Within r²SCAN, an In atom (bonded to 5 O; 3.41 Å from the defect) at an O vacancy (charge +2; the missing O was bonded to 2 In and 1 Ga; nearest metals Ga at 1.7 Å, In at 2.5 Å, In at 2.7 Å, Zn at 3.1 Å and In at 3.4 Å) in a-InGaZnO$_{4}$ (low density, 4.75 g/cc) (remark: not checked against measurements; a learned potential made the glass; without the cell's charged background, about 0.2 eV higher per unit of positive charge; with the core hole its sign may differ) is found to have an initial-state In 1s core-level binding energy shift relative to the In average in the defect-free film of 0.35 eV and a defect-induced initial-state shift in the In 1s binding energy of the same atom of 0.31 eV.